crystal & case & method & remark & result \\
\hline
(31$\bar{4}$0) 180° domain wall in wurtzite ZnO & kinked IDB*, kink spacing 3½ cells, migrating by kink motion, +3% biaxial strain perpendicular to the polar axis & LDA on r2SCAN+rVV10 geometries & not checked against measurements & domain wall formation energy (DWE) 165.8 mJ/m²; Peierls barrier of the domain wall per unit area 43.7 mJ/m² \\
Ge(110), with one H on each top Ge atom & etch step (*Ge)(*GeH)2GeH + MeOH(g) → (*Ge)(*GeH)2Ge(OCH3) + H2(g) (MeOH replacing H), 1.36 nm² cell & HSE06-D3(BJ)//r2SCAN+rVV10 & not checked against measurements & pre-reaction adsorption energy (negative = favorable) -0.21 eV; relative energy of the separated products (separated reactants = 0) -0.02 eV; E(adsorbed products) − E(separated reactants) -0.08 eV; desorption energy of the gas-phase product 0.06 eV \\
amorphous InGaZnO$_4$ with an amorphous SiO$_2$ overlayer (model #2) & model's 6 O atoms bonded to two In and one Si in the amorphous SiO2 in a stack & PBEsol on HSE06 geometries & atoms' shifts narrowly missed their lab check; one small model of the interface; includes this model's interface dipole & average O 1s binding-energy shift in the initial-state approximation, referenced to the mean of the oxygen atoms inside the amorphous InGaZnO$_4$ 0.04 eV; lowest initial-state O 1s BE shift with respect to the average line position inside the a-InGaZnO$_4$ -0.58 eV; highest initial-state O 1s binding energy shift with respect to the average inside the a-InGaZnO$_4$ 0.73 eV \\
hydroxylated ($\bar{1}$11) surface of monoclinic HfO$_2$ with 2.3 terminal and 2.3 bridging OH groups per nm² & adsorbed product of the step O-Hf(NMe2)3* + O3 → O-Hf(NMe2)2(NMeCH2-OOOH)* (earlier: Hf(NMe2)4 binds at O-H and loses NMe2 as HNMe2), coverage 0.76 × 10¹⁴ cm⁻² & r2SCAN on r2SCAN+rVV10 geometries & the product may have lower forms & vacuum-level shift upon adsorption (vs. the adsorbate-free surface) -0.21 eV \\